{"formula": "Ca3Nb2O8 (11-20)", "sg": "R-3m", "xc": "r²SCAN", "surface energy [J/m^2]": 0.8}
{"formula": "Ca2PtO4 (010)", "sg": "Cmmm", "xc": "r²SCAN", "surface energy [J/m^2]": 1.2}
{"formula": "AgHgSeF (210)", "sg": "Pmma", "xc": "r²SCAN", "remark": "perhaps lowered by a distortion", "surface energy [J/m^2]": 0.3}
{"formula": "Ba2YCu2CoO7", "sg": "Ima2", "case": "(411) surface", "xc": "r²SCAN", "surface energy [J/m^2]": 1.1}
{"formula": "TlScMo2O8 (0001)", "sg": "P-3m1", "xc": "r²SCAN+rVV10", "remark": "may be polar", "surface energy [J/m^2]": 0.7}
{"formula": "Ca2ZnGe3 (21-31)", "sg": "P6/mmm", "xc": "r²SCAN", "surface energy [J/m^2]": 0.7}
{"formula": "Ti4C3Bi (0001)", "sg": "R-3m", "xc": "r²SCAN", "surface energy [J/m^2]": 0.3}
{"formula": "W3CoB3 (113)", "sg": "Cmcm", "case": "nonmagnetic calculation", "xc": "r²SCAN", "surface energy [J/m^2]": 3.2}
{"formula": "SmCuIn2 (116)", "sg": "I4/mmm", "xc": "r²SCAN", "surface energy [J/m^2]": 1.1}
{"formula": "Rh8Ir", "sg": "I4/mmm", "case": "(411) surface", "xc": "r²SCAN", "surface energy [J/m^2]": 2.6}
{"formula": "AgPtAsS2 (111)", "sg": "Cmc21", "xc": "r²SCAN+rVV10", "surface energy [J/m^2]": 0.9}
{"formula": "Mn6Fe7 (20-25)", "sg": "R-3m", "xc": "r²SCAN", "surface energy [J/m^2]": 2.2}
{"formula": "Rb3BiO3 (221)", "sg": "P213", "xc": "r²SCAN", "remark": "may be polar", "surface energy [J/m^2]": 0.3}
{"formula": "Rb12Au6O (0001)", "sg": "R-3", "xc": "r²SCAN+rVV10", "surface energy [J/m^2]": 0.2}
{"formula": "nickel stannate (10-17)", "sg": "R-3", "xc": "r²SCAN+U", "surface energy [J/m^2]": 1.2}
{"formula": "α-CsCl", "sg": "Pm-3m", "case": "(111) surface", "xc": "r²SCAN", "surface energy [J/m^2]": 0.2}
{"formula": "TiW7 (111)", "sg": "P4/mmm", "xc": "r²SCAN+rVV10", "surface energy [J/m^2]": 4.2}
{"formula": "Fe4CoB2P", "sg": "I4/mcm", "case": "(001) surface", "xc": "r²SCAN", "surface energy [J/m^2]": 1.8}
{"formula": "KBaCu2Te4", "sg": "I4mm", "case": "(118) surface", "xc": "r²SCAN+rVV10", "surface energy [J/m^2]": 0.5}
{"formula": "Na4Cu3FeO8 (02-21)", "sg": "R-3m", "xc": "r²SCAN+U", "remark": "may be polar", "surface energy [J/m^2]": 0.9}
{"formula": "Mn3Fe", "sg": "P4/mmm", "case": "(110) surface", "xc": "r²SCAN", "surface energy [J/m^2]": 2.0}
{"formula": "ZrRhCu2 (112)", "sg": "I4/mmm", "xc": "r²SCAN+rVV10", "surface energy [J/m^2]": 2.1}
{"formula": "Hg5Pb (021)", "sg": "Pmmn", "xc": "PBEsol", "surface energy [J/m^2]": 0.3}
{"formula": "La3CoZn", "sg": "P21/m", "case": "(001) surface", "xc": "r²SCAN", "surface energy [J/m^2]": 0.6}